Simulation summary

[r²SCAN with semicore states] amorphous InGaZnO_x (In/Ga/Zn molar ratio 10/1/1), O atom (bonded to 3 In and 1 Ga at 1.84 to 2.36 Å), pristine, quenched model 7 (remark: such values missed their lab check; a learned potential made the glass): ¹⁷O quadrupolar coupling constant C_Q = -2.24 MHz
[rev-vdW-DF2] Co(iPr-dad)2 adsorbed on Si-terminated CoSi2(111) precovered with 4.0 CH3 per nm², 1.49 nm² cell, iPr-dad: 1,4-diisopropyl-1,4-diazabutadiene (remark: this method missed its lab check on clean surfaces): chemisorption or physisorption energy (negative if bound) = -1.02 eV, coverage-induced change in adsorption energy from the clean surface (positive if weaker) = 0.48 eV
[DFT (r2SCAN)] AlN in the NaCl (B1) structure containing 37.5% magnesium and 12.5% tungsten on the metal sites, unstressed, disorder represented by a single Al24Mg18W6N48 quasirandom cell (remark: not checked against measurements): unit-cell parameter a = 4.202 Å
[r²SCAN+rVV10] TiSi2O6 (amorphous), reaction Si-O + H2O → Si-OH + H-O of one molecule with one Si-O bond, one 1.61 Å bond selected for a low-lying TS, attacked Si [4 O], leaving O [1 Si, 2 Ti], angles 111°, 138° to the bond, product (remark: a learned potential made the glass; other bonds change too; the attacked bond doesn't fully break): net atomic charge on the attacked Si (Bader) = 3.26 e, atoms-in-molecules (AIM) net charge of the leaving oxygen = -1.37 e, Bader effective charge of the O atom originating from the molecule = -1.44 e, Bader charge of the transferred hydrogen = 0.62 e
[G0W0@ωB97X-D3(BJ)//ωB97X-D3(BJ)] gaseous BCl3(PH3), name: trichloro(phosphine)boron: vertical ionization energy from occupied level 7 (counted from the HOMO, degenerate levels as one) = 17.3 eV
[r²SCAN with HSE06 band edges] MgZn3Se4 (P-43m, #215), Cd replacing Zn, chemically ordered alloy, growth conditions giving the lowest formation energy, Δμ(Cd) = -1.49 eV, Δμ(Zn) = -1.67 eV with respect to elemental Cd and Zn (remark: not checked against measurements): defect formation energy of the 0 charge state for EF at the valence band edge = 0.04 eV, midgap formation energy = 0.04 eV
[r²SCAN+rVV10//rev-vdW-DF2] atomic H adsorbed on Al-terminated θ-CuAl2(001) precovered with 2.2 hfac per nm², 1.83 nm² cell, hfac: hexafluoroacetylacetonate (remark: the same calculation in rev-vdW-DF2 missed its lab check on clean surfaces; the layer rearranges into a lower form than its reference; the search may have missed a lower arrangement of the layer; the clean surface's cell may differ in width): coverage-induced change in adsorption energy from the clean surface (positive if weaker) = -0.27 eV
[r²SCAN+rVV10] Si28B24N54C8H10 model of amorphous SiBCN with 8 at.% hydrogen, reaction Si-N + HBr → Si-Br + H-N of one molecule with one Si-N bond, at one 1.69 Å bond picked as typical, with the attacked Si bonded to 3 N and 1 C, and the leaving N to 1 H and 2 Si at angles of 110° and 123° to the bond, in the product (remark: the glass is a bond-switching model; other bonds change too; the molecule splits at another bond first): Si(attacked)–N(leaving) distance = 3.26 Å, Si···Br separation of the attacked centre and the guest molecule's Br = 2.27 Å, Br(molecule)–H(transferred) distance = 3.14 Å, internuclear distance r from the migrating H to the leaving-group N = 1.02 Å
[DFT-PBEsol] β-Si3N4(0001) with 6.0 NH2 and 6.0 NH per nm², band of the bend of CH bonded to two C and Hf (the 4th highest in wavenumber of 5 such; 2 modes per cell) at the reacting site after the step N-H* + HfCp(NMe2)3 → N-Hf(C5H5)(NMe2)2* + HNMe2, 1.5 nm² cell (remark: not checked against measurements; the product may have lower forms): IIR per cell (E ⊥ surface) = 7.3 km/mol
[rev-vdW-DF2 on r²SCAN+rVV10 geometries] amorphous GeO2, reaction Ge-O + HBr → Ge-Br + H-O of one molecule with one Ge-O bond, at one 1.75 Å bond picked for a low transition state, with the attacked Ge bonded to 4 O, and the leaving O to 2 Ge at an angle of 127° to the bond (remark: not checked against measurements; a learned potential made the glass): pre-reactive complex energy relative to the separated reactants (free molecule and empty glass) = -0.47 eV
[DFT (r2SCAN)] SiO2 on Si0.75Ge0.25(001) coherently strained to Si, Si dangling bond (backed by two Si and one Ge, a centre of the Pb family) with added S near the interface, 0.9 Å from interface 1 on the Si0.75Ge0.25 side (remark: one site in one model; the site was built around H, so may be tight; a lower structure may be missing; not checked against measurements): passivation reaction energy (negative if exothermic) exchanging atoms with orthorhombic S8 (Fermi level at mid-gap of Si0.75Ge0.25) = -0.96 eV, passivation reaction energy (negative if exothermic) from H2S, releasing H2 (Fermi level at mid-gap of Si0.75Ge0.25) = -0.68 eV
[LAK on r²SCAN geometries] In2O3 (space group Ia-3) with 4.17% of the O atoms replaced by I (1.9×10²¹ cm⁻³), non-SOC calculation, ordered array of neutral impurities, host at its undoped r2SCAN lattice constants (remark: not checked against measurements): calculated mean position of the lowest impurity band within the gap above E_VBM = 0.20 eV, calculated low-energy edge of the first impurity band in the forbidden gap, referenced to the valence band edge = 0.12 eV, calculated top of the lowest impurity band in the band gap, measured from the valence band maximum = 0.29 eV, filling of the lowest impurity band in the gap = 100 %, localization on I of the lowest impurity band in the gap = 22 %, localization on the atoms neighbouring I of the lowest in-gap impurity band = 5 %
[PBEsol on r²SCAN geometries] RuSi (Pm-3m, #221), Ga solute, Δμi ≤ 0 and vacancy E_f ≥ 0 as the only bounds on the rich limits, no limits from other compounds (remark: not checked against measurements; this route is in doubt): equilibrium interstitial diffusion activation energy Q in the Ru-rich limit, measured from its lowest-energy site = 8.36 eV, equilibrium interstitial diffusion activation energy Q in the Si-rich limit, measured from its lowest-energy site = 7.44 eV
[RPBE on r²SCAN geometries] V2N (P-31m, #162), vacancy-assisted Cr migration, on the V sublattice, in a pair with one V vacancy (remark: not checked against measurements; activation energies built on it missed their lab check): migration energy in the (001) plane = 2.44 eV, Em (3D), upper bound = 2.65 eV, peak energy of the highest impurity–vacancy exchange step, measured from the most strongly bound impurity–vacancy pair = 2.44 eV
[RPBE//r²SCAN+rVV10] a-SiO2 at a surface coverage of 4.1 OH/nm², reaction O-H* + O-Al(acac)2* → (O)2Al(acac)* + Hacac (later ligand exchange; following O-H* + Al(acac)3 → O-Al(acac)2* + Hacac; the grafted Al is bonded to one O of the surface), simulation cell of area 1.45 nm² (remark: not checked against measurements; one patch of a glass that a learned potential made): reaction energy to separated products at the most favourable site found = 0.35 eV
[DFT (r2SCAN)] 4H-SiC (P63mc), interstitial N next to interstitial N, 4H polytype, charge -2, on the C site with 4 Si at 1.88 to 1.90 Å, atom: N with 1 C at 1.44 Å and 2 Si at 1.67 to 1.75 Å, part of the defect: net Bader charge on N in the ground state = -1.93 e
[r²SCAN+rVV10//rev-vdW-DF2] SiF4 adsorbed on Si-terminated PtSi(011) (axes b < a < c) precovered with 10.1 Si per nm², A = 1.58 nm² (remark: the same calculation in rev-vdW-DF2 missed its lab check on clean surfaces): chemisorption or physisorption energy (negative if bound) = -0.29 eV, coverage-induced change in adsorption energy from the clean surface (positive if weaker) = -0.01 eV
[DFT (r2SCAN)] TaSi2 (P6222), Ga migration by the vacancy mechanism, on Si's site, paired with a vacancy of Si (remark: not checked against measurements; activation energies built on it missed their lab check): migration energy in the (001) plane = 0.74 eV, Em (3D), upper bound = 0.96 eV, peak energy of the highest impurity–vacancy exchange step, measured from the most strongly bound impurity–vacancy pair = 0.56 eV
[ωB97X-D3(BJ)] gaseous RhHClF(CO)2: electric dipole moment = 6.15 D
[RPBE//rev-vdW-DF2] Me-amd adsorbed on Si-terminated NiSi2(111) precovered with 15.6 Ni per nm², 1.15 nm² cell, Me-amd: N,N'-dimethylacetamidinate (remark: the same calculation in rev-vdW-DF2 missed its lab check on clean surfaces): formation energy w.r.t. CH4(g) + NH3(g) + H2(g) = 4.86 eV, coverage-induced change in adsorption energy from the clean surface (positive if weaker) = -0.05 eV
[LAK on r²SCAN geometries] CdTe (F-43m) at a substitutional I doping level of 9.0×10²⁰ cm⁻³ (Te-site dopant fraction x = 6.25%), without spin-orbit coupling, r2SCAN+rVV10 cell size and shape kept as before doping, periodically spaced neutral dopants (remark: not checked against measurements): v_doped/v_undoped (band velocity at the Fermi surface, supercell folding corrected) = 0.98, spectral weight of the band crossing EF after unfolding = 96 %, site-projected band weight on I (Fermi surface) = 2.9 %, replaced-atom character of the undoped band at the Fermi surface = 2.8 %
[PBEsol ΔSCF on r²SCAN+rVV10 geometries] clean m-ZrO2(-111), surface O atom (bonded to 2 Zr, and to B of the adsorbate; level with the adsorbate-free surface's top heavy atom) beside intact adsorbed BF3, θ = 0.75 nm⁻² (remark: its lab check passed, but had no case like this): BE(O 1s) relative to E_vac of the surface prior to adsorption (single-line experimental calibration) = 535.97 eV, EB(O 1s) − EB(substrate O 1s) = 0.63 eV
[optB86b-vdW on r²SCAN geometries] MoN (Pnma, #62), vacancy-assisted Li migration, substituting for Mo, with an Mo vacancy partner, cell setting b < c < a (remark: not checked against measurements; the perfect host can distort, which makes this less sure; a structure wasn't relaxed in its final electronic state; activation energies built on it missed their lab check): migration energy along [010] = 2.58 eV, upper bound on Em for in-plane migration in (100) = 2.77 eV, Em (3D), upper bound = 3.45 eV, peak energy of the highest impurity–vacancy exchange step, measured from the most strongly bound impurity–vacancy pair = 0.92 eV
[DFT (r2SCAN)] GaP (F-43m) at a substitutional S doping level of 3.9×10²⁰ cm⁻³ (P-site dopant fraction x = 1.56%), non-SOC calculation, ordered array of neutral impurities, host at its undoped r2SCAN lattice constants (remark: not checked against measurements): v_doped/v_undoped (band velocity at the Fermi surface, supercell folding corrected) = 1, spectral weight of the band crossing EF after unfolding = 82 %, site-projected band weight on S (Fermi surface) = 3.5 %, replaced-atom character of the undoped band at the Fermi surface = 0.6 %